Within r2SCAN meta-GGA, Cs2Zn3N2S (Cc) is found to have a density of 4.32 g/cm³, an energy above competing phases of 54 meV/atom and a cohesive energy of 2.72 eV/atom.